With r2SCAN ΔSCF on r2SCAN+rVV10 geometries, we obtain for a surface Si atom (bonded to 3 Si, and to F of the adsorbate; 2.0 Å below the adsorbate-free surface's top heavy atom) beside reacted ClF3 (split into ClF (with no bond to the surface), CH3F (with CH3 from the slab, with no bond to the surface) and F (on Si)) on silicon (111) surface with one CH₃ bonded to every outermost atom (adsorption density 0.87 nm⁻²) (remark: other products may be lower) a core-level Si 2p3/2 binding energy (from the vacuum level of the adsorbate-free surface, calibrated to one measured line) of 104.25 eV, a core-level Si 2p3/2 binding-energy shift (relative to the substrate's own line) of 1.20 eV, an initial-state part of the Si 2p3/2 shift (relative to the substrate's own line) of 0.84 eV and a final-state (screening) part of the Si 2p3/2 shift (relative to the substrate's own line) of 0.36 eV.
Calculations on a surface Si atom (bonded to Cl and 2 Ge, and to F of the adsorbate; 1.2 Å below the adsorbate-free surface's top heavy atom) beside reacted F2 (split into 2 × F (on Si)) on Cl/Si₀.₅Ge₀.₅(100)-(2×1) with two Cl per dimer, one on each atom (adsorption density 0.82 nm⁻²) with HSE06 ΔSCF on r2SCAN+rVV10 geometries (remark: one random arrangement of the alloy; other products may be lower) yield a core-level Si 2p3/2 binding energy (from the vacuum level of the adsorbate-free surface, calibrated to one measured line) of 107.21 eV and a core-level Si 2p3/2 binding-energy shift (relative to the substrate's own line) of 1.78 eV.
Calculations on a surface Si atom (bonded to 3 N, and to O of the adsorbate; 0.3 Å below the adsorbate-free surface's top heavy atom; Si-N 1.70 to 1.76 Å, Si-adsorbate O 1.77 Å) beside intact adsorbed CO2 on bare β-Si₃N₄ (0001) surface (adsorption density 0.67 nm⁻²) with HSE06 ΔSCF on r2SCAN+rVV10 geometries (remark: its lab check passed, but had no case like this; the surface is metastable, as it has a lower form) yield a core-level Si 2p3/2 binding energy (from the vacuum level of the adsorbate-free surface, calibrated to one measured line) of 108.73 eV and a core-level Si 2p3/2 binding-energy shift (relative to the substrate's own line) of 1.92 eV.
With PBEsol ΔSCF on r2SCAN+rVV10 geometries, we obtain for a Si atom (bonded to 2 H, and to 2 O and 2 Hf of the surface) of intact adsorbed SiH2 on a-HfO₂ functionalized with OH at 6.7 groups/nm² (adsorption density 0.84 nm⁻²) (remark: its lab check passed, but had no case like this; one small patch, and a learned potential made the glass; at best metastable, as a reacted form is lower; a bond of the surface opens) a core-level Si 2p3/2 binding energy (from the vacuum level of the adsorbate-free surface, calibrated to one measured line) of 105.04 eV.
Calculations on a Si atom (in C3H9O2Si; bonded to 2 O and C, and to O of the surface) of the adsorbed product of the step O-H* + SiMe(OMe)3 → O-SiMe(OMe)2* + MeOH on (101)-oriented α-cristobalite SiO₂ with a single-silanol surface concentration of 4.9 × 10¹⁴ cm⁻² (adsorption density 0.61 nm⁻²) with HSE06 ΔSCF on r2SCAN+rVV10 geometries (remark: its lab check passed, but had no case like this; the product may have lower forms) yield a core-level Si 2p3/2 binding energy (from the vacuum level of the adsorbate-free surface, calibrated to one measured line) of 108.19 eV and a core-level Si 2p3/2 binding-energy shift (relative to the substrate's own line) of -0.50 eV.